Q: What does transition-state theory on optB88-vdW//r²SCAN+rVV10 give for HfCl4 adsorbed on a full inhibitor layer of (dimethylamino)trimethylsilane (bound by SiMe3(NMe2) → SiC3H9* + C2H6N*; 1.1 per nm²) on Ru(0001) with a (2×2) overlayer of 0.25 ML O in hcp hollow sites (1.76 nm² periodic slab, gas held at 10 Pa) (remark: not checked against measurements; the inhibitors move aside, over an unknown barrier; with estimated vibrations)?
A: The log10 of the equilibrium site occupancy (fraction of sites) by the intact molecule at 250 °C, neglecting reactions is 0.0.

Task: estimate the optB88-vdW//r²SCAN+rVV10 result for the reaction Ru(acac)2(CO)2 → C12H13O6Ru* + H* (by C-H scission, with the H going to the surface's N; Ru(acac)2(CO)2 = bis(acetylacetonato)dicarbonylruthenium) at a full inhibitor layer of butanethiol (bound by BuSH → C4H9S* + ½ H2; 5.6 per nm²), less one molecule per cell, on bare TiN(100) (1.78 nm² cell) (remark: not checked against measurements; from a constrained structure, not a true saddle; its electronic state is in doubt; the reference layer relaxed to a lower form).
Answer: E$_a$ from the adsorbed state 4.91 eV

Task: estimate the transition-state theory on r²SCAN+rVV10 result for the reaction Ru(tmm)(CO)3 → C7H5O3Ru* + H* (by C-H scission; Ru(tmm)(CO)3 = tricarbonyl(trimethylenemethane)ruthenium) on Cu(111) (clean surface) (0.88 nm² periodic slab, gas held at 10 Pa) (remark: this method missed its lab check on sticking probabilities; a lower, reacted state exists; assumes that the H is carried off).
Answer: log10 of the site-normalised net rate (s⁻¹) at 150 °C, parallel reactions not considered 1.8, log10 of the site-normalised net rate (s⁻¹) at 250 °C, parallel reactions not considered 1.4, log10 of the site-normalised net rate (s⁻¹) at 350 °C, parallel reactions not considered 1.1 and log10 of the site-normalised net rate (s⁻¹) at 450 °C, parallel reactions not considered 0.9

Q: What does optB88-vdW//r²SCAN+rVV10 give for MoCl5 adsorbed on a full inhibitor layer of bis(dimethylamino)dimethylsilane (bound by SiMe2(NMe2)2 → SiC4H12N* + C2H6N*; 1.3 per nm²) on bare C54-TiSi$_2$(001) slab (surface cell area 1.57 nm²) (remark: not checked against measurements; includes a rearrangement of the surface; the inhibitors move aside, over an unknown barrier; the slab has a lower form)?
A: The molecular E$_{ads}$, negative for exothermic adsorption is -5.49 eV.

Q: What does transition-state theory on r²SCAN+rVV10 give for tris(tert-butoxy)(hydroxy)silane adsorbed on a full inhibitor layer of (dimethylamino)trimethylsilane (bound by SiMe3(NMe2) + H* → SiC3H9* + C2H7N; 2.8 per nm²), less one molecule per cell, on a-SiO$_2$ with a surface OH coverage of 4.1 per nm² (surface cell area 1.45 nm²) (remark: not checked against measurements; one patch of a glass that a learned potential made; the slab has a lower form; with estimated vibrations)?
A: The molecular desorption activation energy from the local Arrhenius slope at 250 °C is 0.82 eV, the log10 of the prefactor of molecular desorption in s⁻¹ at 250 °C is 19.7, the log10[k$_{des}$,mol (s⁻¹)] at 150 °C is 9.9, the log10[k$_{des}$,mol (s⁻¹)] at 250 °C is 11.8 and the log10[k$_{des}$,mol (s⁻¹)] at 350 °C is 13.0.

Q: What does transition-state theory on ωB97M-V//r²SCAN+rVV10 give for tetraisopropoxohafnium adsorbed on a full inhibitor layer of (dimethylamino)trimethylsilane (bound by SiMe3(NMe2) + H* → SiC3H9* + C2H7N; 2.5 per nm²), less one molecule per cell, on amorphous HfO2 with 6.7 OH per nm² (1.19 nm² cell, gas at 10 Pa) (remark: not checked against measurements; one patch of a glass that a learned potential made; with estimated vibrations)?
A: The log10 of the equilibrium site occupancy (fraction of sites) by the intact molecule at 250 °C, neglecting reactions is -3.6.

Q: What does r²SCAN+rVV10 give for MoCl5 adsorbed on a full inhibitor layer of acetone (bound by acetone → C3H5O* + ½ H2; 4.7 per nm²) on bare W(110) (1.48 nm² cell) (remark: the adsorbed precursor is ionized, so this holds only at about one per cell)?
A: The d$_{min}$(Cl_molecule–H_inhibitor) is 2.53 Å, the Δz of the precursor's Mo from the undisturbed layer's top heavy atom, positive above it is 2.1 Å and the net Bader charge of the adsorbed molecule is -0.84 e.

Q: What does transition-state theory on r²SCAN+rVV10 give for the reaction O-H* + Hf(NMe2)4 → O-Hf(NMe2)3* + HNMe2 (Hf(NMe2)4 = tetrakis(dimethylamido)hafnium) at a full inhibitor layer of bis(dimethylamino)dimethylsilane (bound by SiMe2(NMe2)2 + H* → SiC4H12N* + C2H7N; 1.8 per nm²) on amorphous Al2O3 with 7.2 OH per nm² (1.11 nm² cell, gas at 10 Pa) (remark: not checked against measurements; from a constrained structure, not a true saddle; one patch of a glass that a learned potential made; the slab has a lower form; the top may be a constrained point on the way into the layer; with estimated vibrations)?
A: The log10 of the site-normalised net rate (s⁻¹) at 150 °C, parallel reactions not considered is -4.9, the log10 of the site-normalised net rate (s⁻¹) at 250 °C, parallel reactions not considered is -5.3 and the log10 of the site-normalised net rate (s⁻¹) at 350 °C, parallel reactions not considered is -5.6.

Task: estimate the transition-state theory on optB88-vdW//r²SCAN+rVV10 result for the reaction MoO2Br2 → MoO2Br* + Br* at a full inhibitor layer of butanethiol (bound by BuSH → C4H9S* + ½ H2; 5.9 per nm²) on Mo(110) (clean surface) (1.54 nm² periodic slab, gas held at 10 Pa) (remark: not checked against measurements; from a constrained structure, not a true saddle; other bonds change too; the inhibitors move aside, over an unknown barrier; the top may be a constrained point on the way into the layer; with estimated vibrations).
Answer: log10(k$_{rev}$/s⁻¹) at 400 °C -11.7

Task: estimate the transition-state theory on HSE06-D3(BJ)//r²SCAN+rVV10 result for the reaction MoO2(acac)* + H2 → MoHO2* + Hacac on amorphous Si3N4 with 4.3 NH2 and 4.3 NH per nm², carrying the product of N-H* + MoO2(acac)2 → N-MoO2(acac)* + Hacac (2.33 nm² cell, gas at 10 Pa) (remark: not checked against measurements; its edge-sharing tetrahedra may be unusually reactive; one patch of a glass that a learned potential made; the precursor's own reaction is doubtful; the reference surface relaxed to a lower form; the slab has a lower form).
Answer: log10 of the site-normalised net rate (s⁻¹) at 150 °C, parallel reactions not considered -13.8, log10 of the site-normalised net rate (s⁻¹) at 250 °C, parallel reactions not considered -10.6, log10 of the site-normalised net rate (s⁻¹) at 350 °C, parallel reactions not considered -8.5 and log10 of the site-normalised net rate (s⁻¹) at 450 °C, parallel reactions not considered -6.9

Task: estimate the transition-state theory on r²SCAN+rVV10 result for the reaction [C2H3O2]* + Ta(NMe2)5 → NMe2* + [C2H3O2]Ta(NMe2)4* (Ta(NMe2)5 = pentakis(dimethylamido)tantalum) at a full inhibitor layer of acetic acid (bound by AcOH → C2H3O2* + ½ H2; 5.2 per nm²) on bare cubic TaN(100), distorted (1.54 nm² cell, gas at 10 Pa) (remark: not checked against measurements; a structure isn't fully relaxed; from a constrained structure, not a true saddle; the ideal slab's distortion is peculiar to this cell; with estimated vibrations).
Answer: log10 of the reaction probability per impingement at T = 250 °C -43.2

Task: estimate the transition-state theory on rev-vdW-DF2//r²SCAN+rVV10 result for bis(ethylbenzene)molybdenum adsorbed on amorphous Si2N2O with 1.7 NH2, 3.4 OH and 3.4 NH per nm² (1.18 nm² cell) (remark: not checked against measurements; one patch of a glass that a learned potential made; the slab has a lower form).
Answer: molecular desorption activation energy from the local Arrhenius slope at 250 °C 0.68 eV, log10[k$_{des}$,mol (s⁻¹)] at 150 °C 9.9, log10[k$_{des}$,mol (s⁻¹)] at 250 °C 11.4 and log10[k$_{des}$,mol (s⁻¹)] at 350 °C 12.5